First-principles data

compound; system; method; remark; shortest bond from adsorbate Zn to surface Ru [Å]
diethylzinc on a clean ruthenium (10-10) surface; undissociated, 1.09 molecules/nm²; rev-vdW-DF2; at best metastable, as a reacted form is lower in r2SCAN+rVV10; 2.57